Al2Co3Si (space group P-3m1) | r2SCAN meta-GGA | modulus of elasticity in shear 120 GPa | elastic modulus 301 GPa
MgAc2GeO6 (space group R-3) | HSE06 hybrid DFT | cell volume per atom 12 Å³ per atom